DFT results

- alpha-Al2O3, defect pair of a chlorine substitutional on oxygen and a zirconium substitutional on aluminum, charge +1, spin 1/2, about C1 symmetry, nucleus: O with 3 Al at 1.83 to 1.95 Å and 1 Zr at 2.09 Å, 2.09 Å from the atom with the most spin: HSE isotropic ¹⁷O hyperfine coupling a -4.84 MHz, axial ¹⁷O hyperfine coupling b (A∥ = a + 2b) -5.65 MHz, quadrupole coupling eQVzz/h of ¹⁷O -2.58 MHz, field-gradient asymmetry η 0.66, net spin on the atom (in its Voronoi cell) 0.059 electrons, net s spin on the atom (in its PAW sphere) 0.001 electrons
- wurtzite ZnO, defect pair of a silver substitutional on zinc and an oxygen vacancy defect, charge +2, spin 1/2, about Cs symmetry, nucleus: O with 4 Zn at 1.90 to 2.08 Å, 3.02 Å from the atom with the most spin: r2SCAN on HSE06 geometries (remark: in a test radical the isotropic part was over 25% off the all-electron value) isotropic ¹⁷O hyperfine coupling a -12.4 MHz, axial ¹⁷O hyperfine coupling b (A∥ = a + 2b) -2.25 MHz
- monoclinic ZrO2 (P21/c), Nb on Zr's site next to interstitial H, charge -1, spin 1/2, about C1 symmetry, nucleus: O with 2 Zr at 2.02 to 2.10 Å, 1 Nb at 2.10 Å and 1 H at 2.13 Å, 2.1 Å from the atom with the most spin: DD-PBE0 on HSE06 geometries isotropic ¹⁷O hyperfine coupling a 2.91 MHz, axial ¹⁷O hyperfine coupling b (A∥ = a + 2b) -3.70 MHz, quadrupole coupling eQVzz/h of ¹⁷O -1.97 MHz, net spin on the atom (in its Voronoi cell) 0.033 electrons
- HfZrO4 (Pc), Mn on Hf's site, polar orthorhombic phase, Hf and Zr in alternate (001) planes, charge 0, spin 3/2, about C1 symmetry, nucleus: O with 1 Mn at 2.05 Å, 2 Zr at 2.15 to 2.41 Å and 1 Hf at 2.29 Å, 2.05 Å from the atom with the most spin: HSE isotropic ¹⁷O hyperfine coupling a 1.24 MHz, axial ¹⁷O hyperfine coupling b (A∥ = a + 2b) 2.62 MHz, quadrupole coupling eQVzz/h of ¹⁷O -3.25 MHz, field-gradient asymmetry η 0.36, net spin on the atom (in its Voronoi cell) -0.022 electrons, net s spin on the atom (in its PAW sphere) -0.001 electrons
- monoclinic HfO2, defect pair of a carbon substitutional on oxygen and a zirconium substitutional on hafnium, charge -1, spin 1/2, on the O site with 4 Hf at a mean 2.20 Å, about C1 symmetry, nucleus: O with 3 Hf at 2.04 to 2.15 Å, 2.92 Å from the atom with the most spin: r2SCAN on HSE06 geometries (remark: this charge is never the stable one; in a test radical the isotropic part was over 25% off the all-electron value) isotropic ¹⁷O hyperfine coupling a -8.51 MHz, axial ¹⁷O hyperfine coupling b (A∥ = a + 2b) -4.03 MHz
- beta-Ga2O3 (#12), iron substitutional on gallium, charge -1, spin 2, on the Ga site with 6 O at a mean 2.00 Å, about Cs symmetry, nucleus: O with 3 Ga at 1.84 to 2.04 Å and 1 Fe at 2.10 Å, 2.1 Å from the atom with the most spin, mean of 3 alike: HSE isotropic ¹⁷O hyperfine coupling a -9.28 MHz, axial ¹⁷O hyperfine coupling b (A∥ = a + 2b) -1.78 MHz, net spin on the atom (in its Voronoi cell) 0.037 electrons, net s spin on the atom (in its PAW sphere) 0.004 electrons, net p spin on the atom (in its PAW sphere) 0.023 electrons
- MgO (#225), defect pair of a lithium substitutional on magnesium and a sodium substitutional on magnesium, charge -1, spin 1/2, about Cs symmetry, nucleus: O with 4 Mg at 2.00 to 2.05 Å, 1 Li at 2.11 Å and 1 Na at 2.20 Å, 3.27 Å from the atom with the most spin: HSE (remark: HSE06, which gave the structure, may spread the hole too far) isotropic ¹⁷O hyperfine coupling a -3.61 MHz, axial ¹⁷O hyperfine coupling b (A∥ = a + 2b) -6.64 MHz, quadrupole coupling eQVzz/h of ¹⁷O 0.95 MHz, field-gradient asymmetry η 0.38, net spin on the atom (in its Voronoi cell) 0.039 electrons, net s spin on the atom (in its PAW sphere) 0.001 electrons
- alpha-quartz SiO2 (P3221), Pb on Si's site, charge -1, spin 1/2, about C1 symmetry, nucleus: O with 2 Si at 1.59 to 1.60 Å, 4.52 Å from the atom with the most spin: PBEsol on HSE06 geometries isotropic ¹⁷O hyperfine coupling a -10.1 MHz, axial ¹⁷O hyperfine coupling b (A∥ = a + 2b) -1.82 MHz, quadrupole coupling eQVzz/h of ¹⁷O -4.89 MHz, net spin on the atom (in its Voronoi cell) 0.012 electrons
- zircon-type HfSiO4, germanium substitutional on hafnium, charge +1, spin 1/2, about C1 symmetry, nucleus: O with 1 Si at 1.68 Å, 1 Ge at 1.93 Å and 1 Hf at 2.37 Å, 2.62 Å from the atom with the most spin: HSE isotropic ¹⁷O hyperfine coupling a -6.46 MHz, axial ¹⁷O hyperfine coupling b (A∥ = a + 2b) -3.55 MHz, net spin on the atom (in its Voronoi cell) 0.018 electrons, net s spin on the atom (in its PAW sphere) 0.001 electrons, net p spin on the atom (in its PAW sphere) 0.016 electrons
- C-type Y2O3, defect pair of a germanium substitutional on yttrium and an oxygen vacancy defect, charge -2, spin 1/2, on the Y site with 6 O at a mean 2.28 Å, about C1 symmetry, nucleus: O with 4 Y at 2.19 to 2.32 Å, 3.43 Å from the atom with the most spin: DD-PBE0 on HSE06 geometries isotropic ¹⁷O hyperfine coupling a -10.2 MHz, axial ¹⁷O hyperfine coupling b (A∥ = a + 2b) -2.49 MHz, quadrupole coupling eQVzz/h of ¹⁷O -0.87 MHz, net spin on the atom (in its Voronoi cell) 0.033 electrons
- bixbyite In2O3 (#206), defect pair of a hafnium substitutional on indium and a zinc substitutional on indium, charge +1, spin 1/2, on the In site with 6 O at a mean 2.19 Å and the In site with 6 O at a mean 2.19 Å, about C1 symmetry, nucleus: O with 1 Zn at 2.08 Å and 3 In at 2.24 to 2.43 Å, with the most spin: HSE (remark: a lower, rearranged state exists) isotropic ¹⁷O hyperfine coupling a -47.0 MHz, axial ¹⁷O hyperfine coupling b (A∥ = a + 2b) -81.1 MHz, quadrupole coupling eQVzz/h of ¹⁷O -9.44 MHz, field-gradient asymmetry η 0.12, net spin on the atom (in its Voronoi cell) 0.521 electrons, net s spin on the atom (in its PAW sphere) 0.010 electrons
- rutile SnO2 (P42/mnm), In on Sn's site next to In on Sn's site, charge 0, spin 1, about Cs symmetry, nucleus: O with 1 Sn at 2.13 Å and 2 In at 2.23 to 2.25 Å, with the most spin: PBEsol on HSE06 geometries (remark: not a gapped ground state in this method) isotropic ¹⁷O hyperfine coupling a -10.1 MHz, axial ¹⁷O hyperfine coupling b (A∥ = a + 2b) -41.1 MHz, quadrupole coupling eQVzz/h of ¹⁷O -6.12 MHz, net spin on the atom (in its Voronoi cell) 0.578 electrons